VW (Cmmm), (101) surface | r²SCAN | surface energy: 3.45 J/m2
hexagonal ScTaFe4(10-10) (#187) | r²SCAN | surface energy: 2.42 J/m2
orthorhombic trihafnium tetranitride (Hf3N4) (#62), (001) facet | r²SCAN | surface energy: 1.45 J/m2
Y2O2(SO4) (C2/c), (310) surface | r²SCAN+rVV10 | surface energy: 0.92 J/m2
LaNi2Ru3 (P6/mmm), (30-31) surface | r²SCAN | surface energy: 1.99 J/m2
orthorhombic ordered SmGe0.5Si0.5(001) (#38) | r²SCAN | surface energy: 0.94 J/m2
monoclinic Sr2HfTaO6(110) (#14) | r²SCAN | surface energy: 1.16 J/m2
cubic K2MgCl4(100) (#227) | r²SCAN+rVV10 | surface energy: 0.30 J/m2
tetragonal ordered Ta0.5Nb0.5(212) (#131) | r²SCAN | surface energy: 2.55 J/m2
monoclinic BaPd7ClF15(210) (#6) | r²SCAN (remark: may be polar) | surface energy: 0.52 J/m2
Cs2Cd3S4 (Ibam), (011) surface | r²SCAN | surface energy: 0.39 J/m2
Y2Zn4HfO4S5 (P-4m2), (001) surface | r²SCAN | surface energy: 0.84 J/m2
LiZn2GaO4 (Pmn21), (110) surface | r²SCAN | surface energy: 0.99 J/m2
rhombohedral SrAgTiTaO6(01-15) (#146) | r²SCAN | surface energy: 1.10 J/m2
chalcopyrite beryllium silicon nitride(102) | r²SCAN+rVV10 | surface energy: 3.11 J/m2
rhombohedral In3Te2(01-18) (#166) | RPBE (remark: perhaps lowered by a distortion) | surface energy: 0.10 J/m2